r²SCAN on HSE06 geometries run on ordered Hf0.5Zr0.5O2 (Pc, no. 7), point defect Al_Hf, polar orthorhombic phase, Hf and Zr in alternate (001) planes, charge +1, spin 1, about C1 symmetry, nucleus: O with 1 Al at 1.94 Å, 1 Zr at 2.41 Å and 1 Hf at 2.57 Å, with the most spin (remark: a lower, rearranged state exists) finished: ¹⁷O nuclear quadrupole coupling e²Qq/h = -12.9 MHz, atomic spin population (Voronoi partitioning) = 0.842 electrons
r²SCAN on HSE06 geometries run on monoclinic HfO2 (P21/c), Fe on Hf's site, charge +2, spin 3, about C1 symmetry, nucleus: O with 1 Fe at 1.85 Å and 2 Hf at 2.10 Å, 1.85 Å from the atom with the most spin (remark: a lower, rearranged state exists) finished: ¹⁷O nuclear quadrupole coupling e²Qq/h = -4.53 MHz, atomic spin population (Voronoi partitioning) = 0.053 electrons
r²SCAN on HSE06 geometries run on alpha-quartz O2Si (P3221, no. 154), point defect Se_O, charge +1, spin 1/2, about C1 symmetry, nucleus: O with 2 Si at 1.62 Å, 2.88 Å from the atom with the most spin finished: ¹⁷O nuclear quadrupole coupling e²Qq/h = -5.09 MHz, atomic spin population (Voronoi partitioning) = 0.031 electrons
r²SCAN on HSE06 geometries run on sapphire (Al2O3), point defect Y_Al, charge +1, spin 1/2, about C1 symmetry, nucleus: O with 4 Al at 1.87 to 2.01 Å, 2.49 Å from the atom with the most spin (remark: the sign means little, as η is near 1) finished: ¹⁷O nuclear quadrupole coupling e²Qq/h = 0.99 MHz
DD-PBE0 on HSE06 geometries run on bixbyite In2O3 (Ia-3), N on O's site, charge 0, spin 1/2, about C1 symmetry, nucleus: O with 4 In at 2.11 to 2.27 Å, 2.88 Å from the atom with the most spin (remark: the sign means little, as η is near 1) finished: ¹⁷O nuclear quadrupole coupling e²Qq/h = -2.30 MHz
r²SCAN on HSE06 geometries run on monoclinic O2Zr, point defect N_i, charge -2, spin 1/2, about C1 symmetry, nucleus: O with 3 Zr at 2.05 to 2.19 Å and 1 N at 2.20 Å, 2.2 Å from the atom with the most spin (remark: this charge is never the stable one) finished: ¹⁷O nuclear quadrupole coupling e²Qq/h = 0.89 MHz, atomic spin population (Voronoi partitioning) = 0.172 electrons
r²SCAN on HSE06 geometries run on zincite (OZn), (N_O + Cu_Zn) complex, charge +2, spin 1, about Cs symmetry, nucleus: O with 4 Zn at 1.94 to 1.97 Å, 2.89 Å from the atom with the most spin, mean of 2 alike finished: ¹⁷O nuclear quadrupole coupling e²Qq/h = 0.64 MHz, atomic spin population (Voronoi partitioning) = 0.017 electrons
r²SCAN on HSE06 geometries run on rutile O2Ti, point defect Cu_Ti, charge +2, spin 5/2, about C1 symmetry, nucleus: O with 3 Ti at 1.91 to 2.00 Å, 3.51 Å from the atom with the most spin, mean of 2 alike (remark: a lower, rearranged state exists) finished: ¹⁷O nuclear quadrupole coupling e²Qq/h = 1.50 MHz, atomic spin population (Voronoi partitioning) = 0.038 electrons
r²SCAN on HSE06 geometries run on beta-Ga2O3 (C2/m, no. 12), point defect Cu_Ga, charge 0, spin 1, on the Ga site with 6 O at a mean 2.00 Å, about Cs symmetry, nucleus: O with 3 Ga at 1.87 to 2.07 Å and 1 Cu at 2.05 Å, 2.05 Å from the atom with the most spin, mean of 2 alike finished: ¹⁷O nuclear quadrupole coupling e²Qq/h = -2.28 MHz, atomic spin population (Voronoi partitioning) = 0.128 electrons
DD-PBE0 on HSE06 geometries run on zircon-type HfO4Si, point defect H_i, charge 0, spin 1/2, about C2 symmetry, nucleus: O with 1 Si at 1.64 Å and 2 Hf at 2.14 to 2.21 Å, 2.04 Å from the atom with the most spin, mean of 2 alike (remark: this charge is never the stable one; the sign means little, as η is near 1) finished: ¹⁷O nuclear quadrupole coupling e²Qq/h = -2.85 MHz
PBEsol on HSE06 geometries run on GaInO4Zn (P2/m, no. 10), (Zn_Ga + Sn_In) complex, Ga and Zn ordered in rows, charge +1, spin 1/2, on the In site with 6 O at a mean 2.19 Å, about Cs symmetry, nucleus: O with 1 Zn at 2.00 Å and 3 In at 2.16 to 2.17 Å, 2.89 Å from the atom with the most spin, mean of 2 alike (remark: not a gapped ground state in this method; the sign means little, as η is near 1) finished: ¹⁷O nuclear quadrupole coupling e²Qq/h = 0.56 MHz